Calculated properties

compound	space group	case	method	Cu acceptor ionization energy [eV]	depth of the defect's deepest level from the nearer band edge [eV]
Mg₂Zn₂TeS₃	P4̄m2	substitutional copper on the magnesium site	r2SCAN, against HSE06's band edges	1.10	1.10